Calculated properties

formula  symmetry  case  lab value  method  result
Hg2ZnTe3 (010) surface  Imm2  13.8 Å thin film  -  PBE  ionization energy 4.99 eV
B20 manganese monosilicide (001) surface  P213  6.7 Å thin film  -  PBEsol  mean distance to the nearest neighbour 2.324 Å; distance between the film's outermost nuclei 5.263 Å; shortest distance between two atoms 2.304 Å
Ga3P3H2  R3m  2D form, 2 ML  -  HSE06  calculated smallest direct gap 1.346 eV
B20 nickel monosilicide (001) surface  P213  11.3 Å thin film  bulk NiSi (Pnma): band gap 0 eV (metallic, no gap)  WC  calculated band gap 0.00 eV